Simulation summary

At the r²SCAN level, Nb incorporated on the Co sublattice in cobalt disilicide (space group Fm-3m) shows a Bader charge of Nb of 0.68 e, a magnetic moment of Nb of 0 μB, a relaxation volume of 12.4 Å³, a shortest Nb-Si distance of 2.42 Å and a shortest Nb-Co distance of 3.13 Å.

At the r2SCAN on r2SCAN+rVV10 geometries level, a Nb atom (in Cl4Nb; bonded to 4 Cl, and to O and 2 Ir of the surface) of reacted NbCl5 (split into Cl4Nb (on Ir and O) and Cl (on Ir)) on Ir(111)-(2×2)-O (θ = 1/4, fcc sites) (adsorbed at an areal density of 0.98/nm²) (remark: other products may be lower) shows a Bader charge of Nb (ground state) of 2.24 e, a Bader charge of Nb (with the core hole, counting its charge) of 1.86 e and an adsorbate's gain of Bader electrons with the core hole (which overstates the charge transfer) of 1.21.